Simulation summary

compound  symmetry  system  functional  lowest optical phonon at the zone centre (negative if imaginary) [cm⁻¹]
SrSb2Sc2O7  R32  -  MACE-MPA-0 (machine-learned potential)  37.47
ScAlN2  I41/amd  -3% biaxial strain in the (110) plane  DFT (PBEsol)  142.8
RbCrS2  R3m  under biaxial strain of +2% in the (10-10) plane  DFT (r2SCAN)  77.14
Ga2SeS  P3m1  -  HSE06+D3(BJ)  24.53